Calculated properties

RbNdRu4P4 (C2/m, no. 12) / r2SCAN meta-GGA (remark: 4f moments left out) / total magnetic moment per atom 0.00 Bohr magnetons per atom
BiCdO2Br (P2_1/m, no. 11) / r2SCAN meta-GGA / E_form -1.28 eV atom⁻¹
low-temperature Mn4Al11 / r2SCAN meta-GGA / calculated band gap 0.00 eV
YIrSn (P-62m, no. 189) / the RPA on formation and cohesion (on PBEsol's orbitals) (remark: from white Sn) / formation energy E_f at the RPA level -0.94 eV atom⁻¹
Cd2PCl2 (P21/c) / DFT (PBE) / D_calc 4.30 g cm⁻³ / decomposition energy (negative if stable) 15 meV per atom / cohesion energy 2.31 eV atom⁻¹
Mn3Si4O12 (P4/nbm, no. 125) / r2SCAN+U+rVV10 / D_calc 3.97 g cm⁻³
OsTcCl6 (P-31m, no. 162) / r2SCAN+rVV10 / E_form -0.77 eV atom⁻¹
Nb2Co2AlSb (I-42d, no. 122) / DFT (PBE) / mean atomic volume 16.8 Å^3/atom